Simulation summary

With DFT-r2SCAN, we obtain for V5Ga4 (space group I4/mmm) a 450 nm reflectance of 53 %, a 550 nm reflectance of 56 %, a 633 nm reflectance of 55 % and a 650 nm reflectance of 55 %.
With DFT-r2SCAN, we obtain for La12Ni6P (space group Im-3) a 450 nm reflectance of 51 %, a 550 nm reflectance of 53 %, a 633 nm reflectance of 55 % and a 650 nm reflectance of 56 %.
Calculations on Ir4PtAl5 (space group P4/mmm) with DFT-r2SCAN yield a 450 nm reflectance of 41 %, a 550 nm reflectance of 47 %, a 633 nm reflectance of 53 % and a 650 nm reflectance of 55 %.
Calculations on Ca2LaAlO (space group P4/mmm) with DFT-r2SCAN yield a 450 nm reflectance of 46 %, a 550 nm reflectance of 48 %, a 633 nm reflectance of 47 % and a 650 nm reflectance of 46 %.
Calculations on ordered Ba0.5Ca0.5ZnSi (space group P-3m1) with DFT-r2SCAN yield a 450 nm reflectance of 36 %, a 550 nm reflectance of 48 %, a 633 nm reflectance of 47 % and a 650 nm reflectance of 48 %.
Calculations on NbV2Rh (space group Ama2) with DFT-r2SCAN yield a 450 nm reflectance of 62 %, a 550 nm reflectance of 69 %, a 633 nm reflectance of 70 % and a 650 nm reflectance of 69 %.
Calculations on Co8Ga (space group I4/mmm) with DFT-r2SCAN yield a 450 nm reflectance of 59 %, a 550 nm reflectance of 65 %, a 633 nm reflectance of 68 % and a 650 nm reflectance of 68 %.
Calculations on Y4ZnS2 (space group Cmcm) with DFT-r2SCAN yield a 450 nm reflectance of 39 %, a 550 nm reflectance of 41 %, a 633 nm reflectance of 42 % and a 650 nm reflectance of 44 %.
With r2SCAN+rVV10, we obtain for TiSeS (space group P2/m) a 450 nm reflectance of 26 %, a 550 nm reflectance of 39 %, a 633 nm reflectance of 45 % and a 650 nm reflectance of 45 %.
Calculations on Y2Pd2In (space group P4/mbm) with DFT-r2SCAN yield a 450 nm reflectance of 49 %, a 550 nm reflectance of 48 %, a 633 nm reflectance of 52 % and a 650 nm reflectance of 52 %.
With DFT-r2SCAN, we obtain for Mg8Ga3Sn2 (space group Cmmm) a 450 nm reflectance of 65 %, a 550 nm reflectance of 62 %, a 633 nm reflectance of 61 % and a 650 nm reflectance of 61 %.
Calculations on Pt4SnGe (space group C2/c) with DFT-r2SCAN yield a 450 nm reflectance of 53 %, a 550 nm reflectance of 57 %, a 633 nm reflectance of 58 % and a 650 nm reflectance of 59 %.
Calculations on Pd3BiSe (space group Imma) with DFT-r2SCAN yield a 450 nm reflectance of 46 %, a 550 nm reflectance of 56 %, a 633 nm reflectance of 60 % and a 650 nm reflectance of 61 %.
Calculations on Ca2Pd4Zn3 (space group Cmce) with DFT-r2SCAN yield a 450 nm reflectance of 51 %, a 550 nm reflectance of 57 %, a 633 nm reflectance of 63 % and a 650 nm reflectance of 63 %.
Calculations on La3Te2S2 (space group C2/m) with r2SCAN+rVV10 yield a 450 nm reflectance of 25 %, a 550 nm reflectance of 16 %, a 633 nm reflectance of 17 % and a 650 nm reflectance of 17 %.
Calculations on ordered La3AsTe1.5S0.5 (space group C2/m) with r2SCAN+rVV10 yield a 450 nm reflectance of 26 %, a 550 nm reflectance of 23 %, a 633 nm reflectance of 15 % and a 650 nm reflectance of 13 %.